Relaxed structures from a DFT study of interstitial Ar at the perfect 60° dislocation in Si (Fd-3m)

They can include metastable forms and reference structures, such as a clean host or a free molecule. Learned potentials proposed many of the starting structures, and made any amorphous part.

The defect in the dipole's cell (ArSi576), relaxed in r2SCAN:
577
Lattice="18.2425 -18.9558 -1.0481 21.6862 18.9558 0.6063 0 0 15.3992" pbc="T T T"
Si 23.74 -0.42 -0.247
Si 17.619 -2.764 -0.065
Si 19.837 -16.201 0.024
Si 22.119 -15.409 0.032
Si 22.251 -5.93 0.044
Si 15.47 -3.601 0.008
Si 22.084 -3.568 -0.048
Si 24.284 -2.747 -0.039
Si 15.572 -15.351 0.099
Si 22.275 -13.043 0.078
Si 24.545 -12.287 0.115
Si 17.875 -12.221 0.103
Si 17.902 -9.871 0.116
Si 24.578 -9.9 0.109
Si 20.109 -9.08 0.087
Si 20.044 -6.721 0.051
Si 26.789 -6.706 0.112
Si 15.636 -5.954 0.092
Si 28.947 -3.448 0.103
Si 11.296 -3.183 0.148
Si 15.676 -13.021 0.155
Si 13.537 -9.158 0.184
Si 26.826 -9.112 0.163
Si 13.494 -6.839 0.151
Si 29.022 -5.849 0.167
Si 11.337 -9.896 0.347
Si 10.892 -0.935 0.336
Si 31.259 -2.709 0.359
Si 9.125 -6.145 0.488
Si 30.99 -0.363 0.513
Si 38.815 -0.419 0.531
Si 6.914 -6.797 0.607
Si 9.14 -3.859 0.594
Si 28.89 0.736 0.583
Si 4.988 -2.752 0.763
Si 35.057 2.899 0.801
Si 34.495 0.647 0.868
Si 30.854 3.745 0.877
Si 33.031 6.75 0.893
Si 5.439 -0.416 0.979
Si 7.712 0.308 1.045
Si 1.162 0.413 0.984
Si 30.829 6.051 1
Si 8.406 2.617 1.139
Si 28.603 9.85 1.138
Si 28.735 2.966 1.25
Si 10.844 3.288 1.341
Si 10.844 5.742 1.294
Si 26.455 6.792 1.322
Si 13.085 9.06 1.308
Si 26.406 9.115 1.303
Si 24.469 3.57 1.435
Si 17.676 5.913 1.424
Si 24.305 5.925 1.374
Si 13.095 6.634 1.354
Si 19.888 6.711 1.421
Si 19.835 9.076 1.399
Si 15.338 9.868 1.369
Si 22.048 9.876 1.373
Si 22.093 12.236 1.401
Si 15.379 12.266 1.367
Si 17.654 13.034 1.423
Si 24.301 13.061 1.353
Si 24.455 15.414 1.429
Si 15.622 2.723 1.487
Si 22.313 2.746 1.515
Si 17.829 3.547 1.501
Si 17.818 15.406 1.482
Si 20.112 16.196 1.49
Si 27.082 -0.343 1.567
Si 13.97 -0.46 1.674
Si 20.525 -0.414 1.708
Si 16.108 0.385 1.655
Si 22.699 0.402 1.698
Si 18.749 -3.566 1.877
Si 25.497 -3.52 1.928
Si 14.37 -2.811 1.929
Si 20.93 -2.76 1.858
Si 16.569 -16.218 2.001
Si 18.795 -15.392 1.97
Si 18.947 -13.032 2.018
Si 21.181 -12.239 2.007
Si 21.22 -9.873 2.013
Si 16.81 -9.08 2.048
Si 23.454 -9.089 2.025
Si 16.74 -6.733 2.019
Si 23.403 -6.712 1.984
Si 18.923 -5.923 1.97
Si 25.632 -5.902 2.016
Si 27.72 -2.643 1.96
Si 14.619 -12.219 2.093
Si 14.628 -9.894 2.11
Si 27.972 -9.925 2.109
Si 30.215 -6.621 2.121
Si 12.431 -6.195 2.129
Si 12.359 -3.912 2.052
Si 32.391 0.647 2.06
Si 32.505 -5.85 2.224
Si 32.602 -3.447 2.246
Si 10.236 -9.173 2.31
Si 10.225 -6.871 2.371
Si 34.984 -2.714 2.354
Si 37.884 0.39 2.503
Si 5.863 -5.972 2.554
Si 8.119 -2.953 2.552
Si 35.658 -0.409 2.554
Si 5.935 -3.644 2.655
Si 31.91 2.887 2.717
Si 34.05 3.726 2.739
Si 10.843 -0.902 2.78
Si 34.097 6.029 2.817
Si 2.198 -0.398 2.915
Si 4.486 0.402 2.947
Si 8.567 -0.672 2.966
Si 4.964 2.739 3.006
Si 29.734 6.79 2.957
Si 29.703 9.1 3.029
Si 7.307 3.462 3.067
Si 7.424 5.853 3.097
Si 27.586 5.96 3.193
Si 9.712 6.596 3.197
Si 11.961 9.901 3.215
Si 25.313 9.923 3.217
Si 12.149 2.623 3.32
Si 27.709 3.607 3.284
Si 14.286 5.877 3.299
Si 21.009 5.916 3.349
Si 16.519 6.696 3.336
Si 23.196 6.72 3.299
Si 16.479 9.078 3.303
Si 23.139 9.076 3.287
Si 18.717 9.867 3.323
Si 18.765 12.238 3.343
Si 25.343 12.252 3.261
Si 21.008 13.033 3.336
Si 18.992 2.748 3.445
Si 25.577 2.776 3.368
Si 14.395 3.494 3.376
Si 21.177 3.556 3.423
Si 21.183 15.394 3.403
Si 23.429 16.222 3.381
Ar 29.508 0.117 3.466
Si 12.685 0.304 3.502
Si 17.213 -0.425 3.622
Si 23.926 -0.397 3.636
Si 19.375 0.4 3.605
Si 26.1 0.466 3.589
Si 22.091 -3.557 3.807
Si 17.628 -2.767 3.793
Si 24.301 -2.745 3.822
Si 19.851 -16.193 3.886
Si 15.53 -15.406 3.94
Si 22.127 -15.394 3.888
Si 22.286 -13.027 3.931
Si 20.107 -9.082 3.938
Si 20.046 -6.719 3.901
Si 15.637 -5.954 3.949
Si 22.255 -5.924 3.896
Si 15.482 -3.601 3.855
Si 11.214 -3.002 3.861
Si 15.662 -13.056 3.996
Si 24.556 -12.265 3.965
Si 17.866 -12.24 3.954
Si 17.898 -9.882 3.967
Si 24.597 -9.872 3.958
Si 26.852 -9.071 4.013
Si 26.837 -6.645 3.961
Si 29.091 -5.749 4.018
Si 29.086 -3.293 3.955
Si 13.544 -9.177 4.068
Si 13.509 -6.869 4.059
Si 11.333 -9.888 4.215
Si 31.569 -2.611 4.193
Si 32.444 -0.324 4.229
Si 9.131 -6.101 4.322
Si 6.92 -6.771 4.445
Si 9.128 -3.802 4.417
Si 38.868 -0.431 4.424
Si 34.685 0.405 4.507
Si 5.011 -2.753 4.629
Si 35.004 2.765 4.609
Si 30.861 3.714 4.724
Si 30.827 6.029 4.832
Si 33.02 6.765 4.767
Si 5.54 -0.429 4.87
Si 1.179 0.42 4.854
Si 7.882 0.286 4.983
Si 8.439 2.623 5
Si 28.604 9.872 4.974
Si 10.851 5.747 5.149
Si 26.451 6.809 5.082
Si 26.405 9.13 5.103
Si 10.859 3.297 5.2
Si 24.307 5.932 5.214
Si 13.1 6.637 5.205
Si 13.088 9.063 5.159
Si 19.833 9.076 5.248
Si 15.34 9.876 5.216
Si 22.047 9.877 5.219
Si 15.381 12.275 5.212
Si 24.303 13.063 5.209
Si 15.608 2.725 5.332
Si 28.755 2.951 5.293
Si 17.822 3.543 5.348
Si 24.462 3.577 5.284
Si 17.671 5.911 5.273
Si 19.884 6.71 5.27
Si 22.093 12.239 5.25
Si 17.657 13.033 5.27
Si 17.822 15.404 5.325
Si 24.468 15.418 5.29
Si 20.117 16.193 5.341
Si 22.308 2.753 5.355
Si 13.834 -0.504 5.495
Si 20.547 -0.414 5.533
Si 15.998 0.375 5.487
Si 22.714 0.408 5.508
Si 18.751 -3.572 5.731
Si 20.931 -2.762 5.709
Si 27.247 -0.299 5.655
Si 18.787 -15.396 5.825
Si 23.415 -6.703 5.833
Si 18.926 -5.93 5.821
Si 12.284 -3.738 5.814
Si 25.536 -3.502 5.774
Si 14.371 -2.811 5.765
Si 27.784 -2.624 5.831
Si 16.553 -16.222 5.853
Si 18.945 -13.035 5.871
Si 14.609 -12.267 5.941
Si 21.182 -12.238 5.861
Si 21.224 -9.87 5.864
Si 16.805 -9.092 5.898
Si 23.461 -9.083 5.875
Si 16.743 -6.739 5.87
Si 12.38 -6.062 5.946
Si 25.649 -5.886 5.865
Si 14.634 -9.943 5.968
Si 27.978 -9.913 5.958
Si 30.23 -6.604 5.974
Si 32.521 -5.862 6.091
Si 32.66 -3.471 6.136
Si 10.236 -9.136 6.158
Si 10.213 -6.836 6.215
Si 35.014 -2.749 6.232
Si 31.456 0.656 6.163
Si 5.878 -5.968 6.408
Si 8.176 -2.954 6.427
Si 35.619 -0.438 6.421
Si 37.859 0.388 6.367
Si 29.145 0.857 6.42
Si 5.973 -3.636 6.522
Si 31.853 2.932 6.628
Si 34.036 3.634 6.563
Si 34.09 5.96 6.649
Si 2.196 -0.401 6.766
Si 4.457 0.412 6.768
Si 29.726 6.819 6.786
Si 8.76 -0.731 6.926
Si 4.968 2.745 6.853
Si 7.311 3.478 6.91
Si 7.428 5.866 6.944
Si 29.707 9.125 6.863
Si 27.515 6.161 7.027
Si 9.715 6.607 7.046
Si 27.589 3.878 7.078
Si 23.2 6.729 7.143
Si 23.14 9.084 7.135
Si 11.966 9.913 7.063
Si 25.327 9.902 7.058
Si 25.356 12.241 7.108
Si 12.151 2.593 7.179
Si 25.564 2.798 7.217
Si 14.392 3.483 7.229
Si 14.284 5.869 7.151
Si 21.012 5.921 7.196
Si 16.516 6.694 7.184
Si 16.477 9.077 7.15
Si 18.715 9.865 7.173
Si 18.763 12.235 7.193
Si 21.005 13.027 7.188
Si 23.417 16.221 7.229
Si 18.99 2.751 7.291
Si 21.175 3.559 7.268
Si 21.177 15.387 7.256
Si 17.207 -0.421 7.429
Si 12.743 0.277 7.423
Si 19.379 0.4 7.423
Si 23.809 -0.403 7.479
Si 25.946 0.45 7.461
Si 17.615 -2.763 7.633
Si 19.85 -16.2 7.739
Si 22.13 -15.403 7.741
Si 22.256 -5.926 7.743
Si 15.467 -3.598 7.707
Si 22.097 -3.561 7.652
Si 24.305 -2.738 7.661
Si 15.505 -15.425 7.794
Si 22.288 -13.034 7.783
Si 24.559 -12.27 7.817
Si 17.854 -12.247 7.803
Si 17.894 -9.889 7.816
Si 24.599 -9.875 7.809
Si 20.104 -9.086 7.787
Si 20.046 -6.723 7.751
Si 26.842 -6.645 7.812
Si 15.635 -5.95 7.791
Si 29.093 -3.298 7.814
Si 11.291 -3.179 7.846
Si 15.649 -13.075 7.852
Si 13.54 -9.148 7.884
Si 26.853 -9.072 7.864
Si 13.494 -6.831 7.851
Si 29.094 -5.753 7.873
Si 11.341 -9.877 8.05
Si 31.541 -2.623 8.048
Si 10.884 -0.931 8.035
Si 32.264 -0.319 8.118
Si 9.121 -6.14 8.189
Si 6.911 -6.797 8.301
Si 9.136 -3.855 8.293
Si 38.857 -0.432 8.287
Si 34.536 0.406 8.301
Si 4.981 -2.756 8.469
Si 34.974 2.743 8.462
Si 30.812 3.84 8.574
Si 33.032 6.774 8.59
Si 5.433 -0.419 8.694
Si 1.189 0.41 8.721
Si 30.819 6.124 8.688
Si 7.707 0.307 8.752
Si 29.064 0.905 8.846
Si 8.407 2.616 8.841
Si 28.601 9.851 8.829
Si 28.652 3.159 8.98
Si 10.845 3.289 9.042
Si 10.846 5.742 8.994
Si 26.428 6.839 8.986
Si 13.088 9.061 9.007
Si 26.391 9.148 8.984
Si 24.445 3.586 9.131
Si 17.675 5.92 9.122
Si 24.292 5.94 9.07
Si 13.097 6.635 9.053
Si 19.887 6.718 9.119
Si 19.831 9.085 9.101
Si 15.344 9.863 9.071
Si 22.046 9.88 9.071
Si 22.086 12.241 9.105
Si 15.39 12.256 9.073
Si 17.664 13.018 9.132
Si 24.298 13.057 9.053
Si 24.446 15.411 9.137
Si 15.621 2.725 9.183
Si 22.295 2.753 9.208
Si 17.828 3.552 9.198
Si 17.841 15.382 9.203
Si 20.126 16.188 9.205
Si 16.103 0.387 9.347
Si 13.966 -0.458 9.368
Si 20.503 -0.418 9.392
Si 27.173 -0.297 9.393
Si 22.668 0.405 9.376
Si 18.742 -3.573 9.572
Si 25.528 -3.5 9.62
Si 14.368 -2.808 9.626
Si 20.923 -2.763 9.55
Si 16.536 -16.235 9.698
Si 18.772 -15.399 9.669
Si 18.938 -13.039 9.717
Si 21.176 -12.24 9.706
Si 21.221 -9.873 9.711
Si 16.795 -9.098 9.744
Si 23.458 -9.083 9.723
Si 16.732 -6.746 9.716
Si 23.414 -6.704 9.679
Si 18.915 -5.932 9.666
Si 25.647 -5.885 9.711
Si 12.358 -3.907 9.75
Si 27.769 -2.61 9.666
Si 14.582 -12.259 9.781
Si 14.612 -9.923 9.804
Si 27.976 -9.924 9.807
Si 30.224 -6.622 9.824
Si 12.431 -6.189 9.828
Si 32.513 -5.882 9.942
Si 31.194 0.703 9.943
Si 10.237 -9.161 10.011
Si 32.631 -3.498 9.981
Si 10.226 -6.862 10.072
Si 34.976 -2.756 10.078
Si 35.504 -0.43 10.23
Si 37.775 0.384 10.202
Si 5.865 -5.98 10.255
Si 8.12 -2.953 10.254
Si 5.937 -3.651 10.357
Si 31.764 2.931 10.444
Si 33.966 3.62 10.393
Si 10.845 -0.9 10.479
Si 34.062 5.95 10.488
Si 8.569 -0.673 10.668
Si 2.187 -0.402 10.657
Si 4.479 0.399 10.669
Si 4.967 2.737 10.713
Si 29.724 6.82 10.665
Si 29.701 9.123 10.732
Si 7.31 3.461 10.77
Si 7.428 5.853 10.798
Si 27.599 3.791 10.95
Si 27.533 6.097 10.89
Si 9.714 6.597 10.896
Si 11.963 9.9 10.913
Si 25.312 9.924 10.922
Si 12.152 2.623 11.02
Si 14.289 5.876 10.998
Si 21.005 5.921 11.049
Si 16.521 6.698 11.04
Si 23.191 6.729 11
Si 16.479 9.081 11.011
Si 23.135 9.083 10.989
Si 18.717 9.871 11.035
Si 25.343 12.25 10.964
Si 21.005 13.034 11.049
Si 18.987 2.751 11.143
Si 25.541 2.797 11.066
Si 14.398 3.493 11.075
Si 21.17 3.562 11.122
Si 18.76 12.244 11.066
Si 21.172 15.396 11.132
Si 23.423 16.216 11.099
Si 12.689 0.304 11.201
Si 17.201 -0.427 11.314
Si 23.849 -0.402 11.311
Si 19.357 0.4 11.293
Si 25.998 0.465 11.266
Si 22.083 -3.563 11.496
Si 17.625 -2.768 11.488
Si 24.291 -2.746 11.504
Si 19.829 -16.199 11.584
Si 15.477 -15.428 11.625
Si 22.112 -15.4 11.585
Si 22.278 -13.034 11.628
Si 17.844 -12.253 11.648
Si 20.098 -9.09 11.633
Si 20.04 -6.726 11.595
Si 15.636 -5.957 11.646
Si 22.25 -5.93 11.588
Si 15.481 -3.603 11.551
Si 29.056 -3.325 11.647
Si 11.217 -3 11.562
Si 15.634 -13.075 11.688
Si 24.55 -12.272 11.662
Si 17.887 -9.893 11.662
Si 24.592 -9.88 11.655
Si 26.846 -9.082 11.71
Si 26.827 -6.658 11.659
Si 29.077 -5.773 11.716
Si 13.545 -9.179 11.761
Si 13.509 -6.87 11.755
Si 11.34 -9.899 11.904
Si 31.478 -2.655 11.874
Si 32.065 -0.333 11.88
Si 9.133 -6.1 12.025
Si 9.132 -3.801 12.118
Si 34.386 0.413 12.114
Si 6.923 -6.773 12.151
Si 38.733 -0.41 12.157
Si 5.018 -2.758 12.331
Si 34.935 2.737 12.286
Si 33.025 6.751 12.447
Si 30.82 3.775 12.453
Si 5.551 -0.433 12.575
Si 1.095 0.42 12.57
Si 30.818 6.074 12.553
Si 7.89 0.286 12.686
Si 8.444 2.622 12.7
Si 28.606 9.871 12.688
Si 10.852 5.745 12.847
Si 26.435 6.84 12.824
Si 26.398 9.152 12.827
Si 28.662 3.107 12.873
Si 10.863 3.295 12.9
Si 24.298 5.943 12.919
Si 13.102 6.633 12.903
Si 13.088 9.057 12.857
Si 15.338 9.874 12.93
Si 22.049 9.875 12.926
Si 15.371 12.274 12.94
Si 24.308 13.053 12.917
Si 15.61 2.724 13.033
Si 24.448 3.59 12.991
Si 17.673 5.91 12.976
Si 19.887 6.707 12.975
Si 19.835 9.073 12.954
Si 22.095 12.236 12.957
Si 17.643 13.048 12.997
Si 24.475 15.408 12.997
Si 22.297 2.755 13.057
Si 17.824 3.541 13.052
Si 17.779 15.427 13.082
Si 20.078 16.201 13.066
Si 13.838 -0.505 13.196
Si 20.509 -0.42 13.223
Si 27.1 -0.379 13.211
Si 16.002 0.375 13.189
Si 22.661 0.405 13.191
Si 18.747 -3.577 13.427
Si 20.925 -2.765 13.403
Si 16.511 -16.221 13.543
Si 18.758 -15.402 13.514
Si 23.397 -6.719 13.528
Si 18.923 -5.935 13.518
Si 12.288 -3.741 13.514
Si 25.491 -3.53 13.465
Si 14.374 -2.813 13.465
Si 27.726 -2.677 13.501
Si 18.93 -13.04 13.564
Si 14.594 -12.279 13.638
Si 21.17 -12.247 13.554
Si 21.213 -9.88 13.559
Si 16.799 -9.098 13.595
Si 23.449 -9.098 13.571
Si 16.74 -6.744 13.566
Si 12.383 -6.066 13.645
Si 25.625 -5.912 13.561
Si 28.924 0.939 13.633
Si 14.625 -9.952 13.663
Si 27.969 -9.927 13.655
Si 30.205 -6.633 13.672
Si 32.481 -5.846 13.807
Si 31.22 0.618 13.821
Si 10.24 -9.149 13.853
Si 10.217 -6.845 13.912
Si 32.541 -3.44 13.866
Si 34.895 -2.699 13.972
Si 5.882 -5.969 14.112
Si 8.184 -2.954 14.127
Si 37.636 0.411 14.091
Si 5.982 -3.638 14.222
Si 35.256 -0.338 14.171
Si 31.821 2.86 14.309
Si 34.01 3.6 14.263
Si 34.071 5.934 14.34
Si 2.181 -0.399 14.446
Si 4.449 0.412 14.455
Si 4.964 2.743 14.546
Si 29.728 6.811 14.518
Si 8.772 -0.731 14.625
Si 7.308 3.475 14.605
Si 7.423 5.86 14.64
Si 29.709 9.119 14.58
Si 9.711 6.598 14.743
Si 27.609 3.846 14.814
Si 27.52 6.135 14.75
Si 23.144 9.08 14.842
Si 11.958 9.894 14.759
Si 25.331 9.898 14.785
Si 25.363 12.236 14.821
Si 12.154 2.591 14.88
Si 25.567 2.784 14.905
Si 14.394 3.482 14.93
Si 14.284 5.868 14.852
Si 21.016 5.914 14.902
Si 16.517 6.69 14.888
Si 23.203 6.726 14.854
Si 16.477 9.071 14.856
Si 18.715 9.863 14.877
Si 18.762 12.233 14.9
Si 21.005 13.028 14.889
Si 23.417 16.22 14.925
Si 18.993 2.747 14.996
Si 21.179 3.554 14.978
Si 21.176 15.389 14.955
Si 17.21 -0.422 15.136
Si 12.749 0.276 15.125
Si 19.384 0.398 15.134
Si 25.862 0.414 15.062
